Simulation summary

diamond-cubic Ge [Fd-3m], (H_i + V_Ge) complex, at the measured lattice, charge 0, spin 1/2, about Cs symmetry, nucleus: Ge with 4 Ge at 2.44 to 2.49 Å, 5.89 Å from the atom with the most spin, mean of 2 alike
functional: PBEsol on HSE06 geometries
remark: probably depends on the cell's size; sensitive to the k-mesh; rough, as it's sensitive to the k-mesh; the isotropic part lacks core polarization
⁷³Ge isotropic HF parameter a: -6.95 MHz
b(⁷³Ge) (hyperfine tensor with A∥ = a + 2b): -1.85 MHz

argutite (GeO2), W_Ge defect, charge +1, spin 1/2, about D2h symmetry, nucleus: Ge with 6 O at 1.85 to 1.92 Å, 2.95 Å from the atom with the most spin, mean of 2 alike
functional: PBEsol on HSE06 geometries
remark: the isotropic part lacks core polarization
⁷³Ge isotropic HF parameter a: -91.8 MHz
b(⁷³Ge) (hyperfine tensor with A∥ = a + 2b): -0.98 MHz